{"formula": "TaS2", "case": "sheet", "xc": "DFT (LDA)", "work function [eV]": 5.3}
{"formula": "Ag1 Cu1(001) surface", "sg": "Cmmm, #65", "case": "4.1 Å thick", "xc": "DFT-PBEsol", "remark": "doubtful", "work function [eV]": 4.4}
{"formula": "Au1 Ba2 P1", "sg": "R-3m, #166", "case": "neutral missing P atom (v_P), 28-atom simulation cell", "xc": "hybrid DFT (HSE06)", "remark": "doubtful: the moment doesn't fit the electron count, so bands are partly filled on this k-mesh", "theoretical widest gap near the Fermi level [eV]": 0.566, "theoretical gap between filled and empty levels [eV]": 0.000, "net spin moment of the cell [μB]": 1.25, "largest spin moment on one atom [μB]": 0.012}
{"formula": "Au1 Gd1 Sn1(10-10) surface", "sg": "P63mc, #186", "case": "4.0 Å thick", "xc": "HISS", "density of states within about 0.2 eV of the Fermi level [states/eV per atom]": 0.468, "spin polarisation near the Fermi level [%]": 2.25, "largest spin moment on one atom [μB]": 7.256}
{"formula": "MoSi2-type Ti2Pd", "sg": "I4/mmm, #139", "case": "Ag at the Pd position (Ag_Pd), site fraction 1/9", "xc": "hybrid DFT (HSE06)", "density of states within about 0.4 eV of the Fermi level [states/eV per atom]": 0.513}
{"formula": "NpO2 (neptunium(IV) oxide)", "sg": "Fm-3m, #225", "case": "(110)-oriented surface, 5.6 Å thick", "xc": "DFT-PBEsol", "magnetic moment [μB/atom]": 1.0}
{"formula": "Ge6 Se7 Sn2 Te1", "sg": "Cm, #8", "case": "Al at the Ge position (Al_Ge) (site 1 of 5), site fraction 1/12", "xc": "rVV10", "theoretical gap between filled and empty levels [eV]": 0.107}
{"formula": "Nb2 Rh3 Zn1", "sg": "P4/mmm, #123", "case": "neutral missing Zn atom (v_Zn), 24-atom simulation cell", "xc": "DFT-PBEsol", "density of states within about 0.4 eV of the Fermi level [states/eV per atom]": 0.837}
{"formula": "In3 P1 Si3 Te8", "sg": "C2/m, #12", "case": "long dopant–dopant distance", "xc": "rMS-RPBEl", "theoretical widest gap near the Fermi level [eV]": 0.496, "theoretical gap between filled and empty levels [eV]": 0.000}
{"formula": "YPdAu4", "sg": "R3m", "xc": "MS2", "density of states within about 0.4 eV of the Fermi level [states/eV per atom]": 0.429}
{"formula": "MgB7 (magnesium heptaboride)", "sg": "C2/m, #12", "case": "O at the B position (O_B) (site 1 of 5), site fraction 1/56", "xc": "DFT-PBEsol", "remark": "doubtful", "substitution energy [eV]": 1.2}
{"formula": "Br6 Ca1 Li1 Mg1 Na1", "sg": "R3, #146", "xc": "DFT-PBEsol", "hole mass (harmonic mean over directions) [m_e]": 0.918, "energy of mixing from Li2CaMgBr6 and Na2CaMgBr6 in the R3 structure [meV/atom]": 7.209}
{"formula": "CsBr2", "sg": "I4/mmm", "case": "(110) surface, 13.8 Å film", "xc": "hybrid DFT (HSE06)", "theoretical smallest direct gap [eV]": 3.206}
{"formula": "Cd7 S6 Se1", "sg": "R3m, #160", "case": "neutral interstitial H atom (H_i), 42-atom supercell, referenced to the pure elements", "xc": "DFT (LDA)", "remark": "doubtful: it includes the strain energy of another functional's geometry", "formation energy [eV]": 1.3}
{"formula": "MAX-phase Ti2AlN", "xc": "DFT (LDA)", "density of states within about 0.4 eV of the Fermi level [states/eV per atom]": 0.451}
{"formula": "Pd3 Pt2", "sg": "I4/mmm, #139", "xc": "DFT (r2SCAN)", "lattice constant a [Å]": 2.769, "lattice constant c [Å]": 19.60}
{"formula": "TiSTe", "sg": "P2/m", "case": "sheet, 1 layer", "xc": "PET-OMat-S (machine-learned potential)", "remark": "doubtful: it includes the strain energy of another functional's geometry", "formation energy [eV/atom]": -1.0}
{"formula": "Al3 Co3 Si1", "sg": "R-3m, #166", "case": "Ga at the Si position (Ga_Si), site fraction 1/4", "xc": "DFT-PBEsol", "lattice constant a [Å]": 7.841, "lattice constant c [Å]": 4.901, "mean distance from the doped site to its 6 nearest neighbours [Å]": 2.464, "change in volume per atom [%]": 0.826}
{"formula": "Al3 As2 Ga3 P4", "sg": "Pm, #6", "xc": "hybrid DFT (HSE06)", "theoretical widest gap near the Fermi level [eV]": 2.103, "theoretical gap between filled and empty levels [eV]": 2.103}
{"formula": "TiNi2Te3", "sg": "P21/m", "case": "neutral Ti-on-Ni antisite (8-fold site), 24-atom cell", "xc": "DFT (LDA)", "density of states within about 0.4 eV of the Fermi level [states/eV per atom]": 0.645}
{"formula": "I4 In2 Sr1(100) surface", "sg": "C2/m, #12", "case": "6.1 Å thick", "xc": "hybrid DFT (HSE06)", "theoretical band gap [eV]": 3.2}
{"formula": "Mo1 S6 W2", "sg": "P1, #1", "xc": "M06-SX", "theoretical widest gap near the Fermi level [eV]": 1.669, "theoretical gap between filled and empty levels [eV]": 1.669}
{"formula": "C1 K1 N1 O1(11-20) surface", "sg": "R3m, #160", "case": "8.3 Å thick", "xc": "DFT (r2SCAN)", "surface energy [J/m2]": 0.2}
{"formula": "Pt3 Rb2 S4(110) surface", "sg": "Fmmm, #69", "case": "5.5 Å thick", "xc": "DFT (r2SCAN)", "mean distance to the nearest neighbour [Å]": 2.489, "distance between the film's outermost nuclei [Å]": 5.952, "shortest distance between two atoms [Å]": 2.213}